{"compound": "Ru5Si3", "space_group": "Pbam", "system": "+2.4% uniaxial strain along [001], other dimensions held", "method": "DFT-LDA", "computed electronic band gap [eV]": 0.00}
{"compound": "HgZnS2", "space_group": "P63mc", "method": "r2SCAN meta-GGA", "computed electronic band gap [eV]": 0.81}
{"compound": "L12 Pd₃Mn", "space_group": "Pm3̄m, cubic", "method": "WC", "computed electronic band gap [eV]": 0.00}
{"compound": "Mg₂ZnO₃", "space_group": "P3̄m1, trigonal", "method": "PBEsol+U", "computed electronic band gap [eV]": 3.09}
{"compound": "CoSbS", "space_group": "P2₁3, cubic", "system": "-0.5% [001] uniaxial strain", "method": "PBE0", "remark": "doubtful: the step to a band edge, which was taken from another method's bands, may not hold here", "computed electronic band gap [eV]": 2.23, "lab value": "unstrained CoSbS (Pbca): band gap = 0.69 eV (thermal gap from high-temperature resistivity, Arrhenius fit of resistivity)"}
{"compound": "SnPtSe₄", "system": "free-standing 2D crystal, in-plane strain: +2%, biaxial", "method": "r2SCAN meta-GGA", "computed electronic band gap [eV]": 1.18}
{"compound": "NiCu", "space_group": "C2/m, monoclinic", "system": "-1.2% [010] uniaxial strain", "method": "DFT-LDA", "computed electronic band gap [eV]": 0.00}
{"compound": "InGa₂P₃", "space_group": "Imm2, orthorhombic", "system": "(001) biaxial strain, ε = +2%", "method": "HSE06@PBE", "computed electronic band gap [eV]": 1.88}